- amorphous SiO2 film surface with an areal OH density of 4.1/nm², reaction [C7H17NO2Si]H* + MoCl5 → [C7H17NO2Si]MoCl4* + HCl at a full inhibitor layer of (3-aminopropyl)triethoxysilane (bound by APTES + H* → SiC7H18NO2* + C2H6O; 1.4 per nm²), less one molecule per cell,, slab cell with a surface area of 1.45 nm²: optB88-vdW//r²SCAN+rVV10 (remark: not checked against measurements; an unconfirmed saddle; one patch of a glass that a learned potential made; the slab has a lower form) ΔE‡ relative to the separated reactants -0.03 eV, activation energy from the adsorbed state 1.49 eV